Computed values

Compound	Case	Functional	Remark	Alloy formation energy referenced to the corresponding MgSn<sub>3</sub>O<sub>4</sub> and ZnSn<sub>3</sub>O<sub>4</sub> sheets [meV/atom]
MgZnSn6O8	sheet	HSEsol	doubtful: it includes the strain energy of another functional's geometry	2.092